Calculated properties

ωB97X-D3(BJ) predicts that gaseous SbBr (name: antimony monobromide) has a Hirshfeld charge on the Sb atom of 0.16 e, a Hirshfeld charge on the Br atom of -0.16 e, a Hirshfeld spin population on the Sb atom of 1.82 and a Hirshfeld spin population on the Br atom of 0.18. ωB97X-D3(BJ) gives gaseous Sb(SiH3)2⁻ (singlet, anion of: bis(silyl)antimony) a Hirshfeld charge on the Sb atom of -0.46 e and a Hirshfeld charge on each silyl ligand of -0.27 e. ωB97X-D3(BJ) gives gaseous SbCl3(PH3)⁻ (doublet, in loosely held pieces, anion of: trichloro(phosphine)antimony) a Hirshfeld charge on the Sb atom of 0.23 e, a least positive Hirshfeld charge on one Cl atom of -0.46 e, a most positive Hirshfeld charge on one Cl atom of -0.26 e, a Hirshfeld spin population on the Sb atom of 0.81, a lowest Hirshfeld spin population on one Cl atom of 0.05 and a highest Hirshfeld spin population on one Cl atom of 0.07. ωB97X-D3(BJ) gives gaseous SbBr3 (name: antimony tribromide) a Hirshfeld charge on the Sb atom of 0.42 e and a Hirshfeld charge on each Br atom of -0.14 e. ωB97X-D3(BJ) gives gaseous SbH2(SiH3)⁺ (doublet, cation of: dihydrido(silyl)antimony) a Hirshfeld charge on the Sb atom of 0.56 e, a Hirshfeld charge on each lone H on the central Sb of 0.04 e, a Hirshfeld charge on the silyl ligand of 0.36 e, a Hirshfeld spin population on the Sb atom of 0.82, a Hirshfeld spin population on each lone H on the central Sb of 0.03 and a Hirshfeld spin population on the silyl ligand of 0.12. ωB97X-D3(BJ) predicts that gaseous SbFCl⁺ (singlet, cation of: chlorofluoroantimony) has a Hirshfeld charge on the Sb atom of 1.08 e, a Hirshfeld charge on the F atom of -0.15 e and a Hirshfeld charge on the Cl atom of 0.07 e. ωB97X-D3(BJ) predicts that gaseous SbBr2 (name: antimony dibromide) has a Hirshfeld charge on the Sb atom of 0.30 e, a Hirshfeld charge on each Br atom of -0.15 e, a Hirshfeld spin population on the Sb atom of 0.82 and a Hirshfeld spin population on each Br atom of 0.09. ωB97X-D3(BJ) gives gaseous SbCl3(PH3)⁺ (doublet, in loosely held pieces, cation of: trichloro(phosphine)antimony) (remark: DFT may falsely share the charge between the ion's pieces) a Hirshfeld charge on the Sb atom of 0.64 e, a least positive Hirshfeld charge on one Cl atom of -0.09 e, a most positive Hirshfeld charge on one Cl atom of -0.03 e, a Hirshfeld spin population on the Sb atom of 0.01, a lowest Hirshfeld spin population on one Cl atom of 0.00 and a highest Hirshfeld spin population on one Cl atom of 0.23.